DFT results

When those unreacted Si-H bonds that were held in place (8 per cell) around the step PH3(g) → PH2* + H* (at two bonded surface atoms (bare Si and bare Si)) on otherwise H-covered Si(110) (1.3 nm² cell) is calculated with finite-field PBEsol (remark: not checked against measurements; each bond is taken as a local mode), the summed infrared intensity of their stretches (before the step, field normal to the surface) is 57 km/mol. When those unreacted O-H bonds that were held in place (2 per cell) around the step O-H* + SiH3(NiPr2) → O-SiH3* + HNiPr2 on a-SiO₂ with 4.1 surface OH sites per nm² (lateral cell size 1.5 nm²) is calculated with finite-field PBEsol (remark: not checked against measurements; one small patch, and a learned potential made the glass; each bond is taken as a local mode), the summed infrared intensity of their stretches (before the step, field normal to the surface) is 32 km/mol.